Computed values

HSE06 gives bismuth on the lead site in Cs2PbCrCl6 (I4/m, tetragonal) (site fraction 1/4) a DOS spin polarization near E_F of 94.85 %, a net μ_spin per cell of 17 Bohr magnetons and a highest spin moment of any atom of 3.736 Bohr magnetons.

PBEsol gives iron on the palladium site (site 3 of 4) in Pd9NiIn2 (P4/mmm, tetragonal) (site fraction 1/18) (remark: doubtful) a DOS spin polarization near E_F of -22.68 % and a net μ_spin per cell of 5.208 Bohr magnetons.

BEEF-vdW gives a neutral germanium monovacancy in IrNi2Ge (P4/mmm, tetragonal) (32-atom simulation cell) a DOS spin polarization near E_F of -11.23 % and a highest spin moment of any atom of 0.289 Bohr magnetons.

r2SCAN+D3(BJ) predicts that V2Pt2SSe7 (Pm) has a DOS spin polarization near E_F of 53.98 % and a highest spin moment of any atom of 1.288 Bohr magnetons.

PBEsol gives molybdenum on the vanadium site in TaVPd6 (P4/mmm, tetragonal) (site fraction 1/4) (remark: doubtful: the average over energy may be far from the value at the Fermi level itself, and can even change the other way) a DOS spin polarization near E_F of 72.31 %.

PBEsol gives the (100) surface of FePt2Ga (I4/mmm) (3.9 Å film) (remark: doubtful) a DOS spin polarization near E_F of -52.50 %.

r2SCAN predicts that a neutral K vacancy in K2RuF6 (P-3m1) (27-atom cell) has a DOS spin polarization near E_F of -99.99 %, a net μ_spin per cell of 7 Bohr magnetons and a highest spin moment of any atom of 1.489 Bohr magnetons.

MS0 gives a (100)-oriented CaPdMnGe2 surface (I-4m2, tetragonal) (8.3 Å thick layer) (remark: doubtful) a DOS spin polarization near E_F of -12.72 %.

HSE06 predicts that a neutral gallium-on-europium antisite defect in EuGa4 (I4/mmm, tetragonal) (25-atom simulation cell) has a DOS spin polarization near E_F of 5.69 %, a net μ_spin per cell of 27.91 Bohr magnetons and a highest spin moment of any atom of 6.964 Bohr magnetons.

HSE06 gives the (001) surface of Ni2Cu (I41/amd) (10.5 Å film) (remark: doubtful) a DOS spin polarization near E_F of 30.16 %.

r2SCAN gives a slab model of the (100) surface of Ni2AuZn (~8 Å thick, indexed on the ordered crystal's axes, outermost Au replaced by Ag) (remark: doubtful: the cells may differ in a second way, such as a distortion that only some of them made, so their differences needn't come from the stated change) a DOS spin polarization near E_F of -54.99 % and a highest spin moment of any atom of 0.584 Bohr magnetons.

TPSS gives neutral interstitial magnesium in Mg7TiH16 (Fm-3m, cubic) (24-atom simulation cell) (remark: doubtful) a DOS spin polarization near E_F of -13.22 %.

PBEsol gives a (001)-oriented U2RuC2 surface (I4/mmm, tetragonal) (12.3 Å thick layer) (remark: doubtful) a DOS spin polarization near E_F of 51.46 %.

PBEsol predicts that iron on the copper site (site 1 of 2) in La3Cu2BiO8 (P4mm, tetragonal) (site fraction 1/4) (remark: doubtful) has a DOS spin polarization near E_F of -34.11 % and a net μ_spin per cell of 3.346 Bohr magnetons.

optB86b-vdW gives a (110)-oriented L21 MnRh2Al surface (4.2 Å thick layer) (remark: doubtful) a DOS spin polarization near E_F of 30.91 %.

HSE12s gives a (110)-oriented Fe4PtNi surface (Pmmm, orthorhombic) (4.2 Å thick layer) (remark: doubtful) a DOS spin polarization near E_F of -17.67 %.

r2SCAN+D3(BJ) predicts that a neutral hafnium-on-zirconium antisite defect in Hf2Zr2VS10 (C2/m, monoclinic) (30-atom simulation cell) has a DOS spin polarization near E_F of 83.72 %, a net μ_spin per cell of 2 Bohr magnetons and a highest spin moment of any atom of 1.085 Bohr magnetons.

PBEsol gives the (11-20) surface of Co3Zn (P-6m2) (7.5 Å film) (remark: doubtful) a DOS spin polarization near E_F of -67.72 %.

PBEsol gives RhCo2 (Fd-3m) (remark: doubtful: the average over energy may be far from the value at the Fermi level itself, and can even change the other way) a DOS spin polarization near E_F of -66.37 %.

PBEsol gives a (110)-oriented MnFe2Ni3 surface (C2/m, monoclinic) (9.3 Å thick layer) (remark: doubtful: the cells may be in different spin or electronic states, so their differences needn't come from the stated change) a DOS spin polarization near E_F of -41.54 % and a highest spin moment of any atom of 3.292 Bohr magnetons.

MS0 predicts that Mn2Ga2Se5 (P-3m1, trigonal) (remark: not the ground state; doubtful) has a DOS spin polarization near E_F of 68.06 %.

PBEsol gives the (0001) surface of Fe4Co3 (R-3m) (5.7 Å film) (remark: doubtful) a DOS spin polarization near E_F of -35.41 %.

r2SCAN predicts that a neutral copper monovacancy in ScCoCuSn (F-43m, cubic) (32-atom simulation cell) has a DOS spin polarization near E_F of -48.27 %, a net μ_spin per cell of 11.07 Bohr magnetons and a highest spin moment of any atom of 1.740 Bohr magnetons.

r2SCAN+D3(BJ) gives aluminum on the osmium site in Li2OsCl6 (R-3, rhombohedral) (site fraction 1/4) a DOS spin polarization near E_F of -98.58 %, a net μ_spin per cell of 7 Bohr magnetons and a highest spin moment of any atom of 1.493 Bohr magnetons.

PBEsol predicts that HfTiMo2W2O18 (I4mm, tetragonal) has a DOS spin polarization near E_F of -39.33 % and a highest spin moment of any atom of 0.509 Bohr magnetons.

HSE06 gives a neutral O vacancy (site 2 of 4) in EuPO4 (P21/c) (24-atom cell) a DOS spin polarization near E_F of 100 % and a net μ_spin per cell of 26 Bohr magnetons.

r2SCAN gives a neutral fluorine monovacancy in vanadium trifluoride (Pm-3m, cubic) (32-atom simulation cell) a DOS spin polarization near E_F of 100 %, a net μ_spin per cell of 17 Bohr magnetons and a highest spin moment of any atom of 1.789 Bohr magnetons.

r2SCAN gives a slab model of the (0001) surface of EuHg3 (ca. 8 Å thick, outermost europium exchanged for cadmium) a DOS spin polarization near E_F of 21.80 % and a highest spin moment of any atom of 7.115 Bohr magnetons.

HSE06 predicts that a slab model of the (110) surface of EuIn4 (ca. 9 Å thick, outermost indium exchanged for tin) has a DOS spin polarization near E_F of 1.69 % and a highest spin moment of any atom of 7.021 Bohr magnetons.

r2SCAN gives a (110)-oriented MnCu2Ga surface (Fm-3m, cubic) (6.2 Å thick layer) (remark: doubtful) a DOS spin polarization near E_F of -7.29 %.

HSE06 predicts that the (110) surface of CrIrAl2 (Fm-3m) (6.4 Å film) (remark: doubtful) has a DOS spin polarization near E_F of -13.05 %.

PBEsol predicts that a (110)-oriented Fe2PtPd surface (P4/mmm, tetragonal) (3.8 Å thick layer) has a DOS spin polarization near E_F of -60.95 % and a highest spin moment of any atom of 3.088 Bohr magnetons.